[r2SCAN+rVV10] BiPoI (space group P3m1): E_f = -0.36 eV atom⁻¹